Calculated properties

Mg3CdO4 (Pmn21) by DFT-HSE06 => calculated band gap Eg 3.7 eV
BiRuTe (P21/c) by DFT-HSE06 => calculated band gap Eg 0.8 eV